When the chalcopyrite copper gallium selenide (110) surface (7.9 Å thin film) is calculated with PET-MAD-S 1.6+D3(BJ) (machine-learned potential), the surface formation energy is 0.59 J m-2.

We ran PBE0@PBE on a 2D form of Hf3ZrS4Se4 in P3m1, #156 (layer count 1) and found that its calculated bandgap is 2.21 eV.